Simulation summary

Crystal & Symmetry & Theory & Result \\
\hline
RbCsAs$_{2}$O$_{5}$ & P1, No. 1 & PBEsol & energy of formation -1.58 eV per atom \\
GeSb$_{2}$Te$_{4}$ & R3m, No. 160 & r2SCAN+rVV10 & volume 31.6 Å³ per atom \\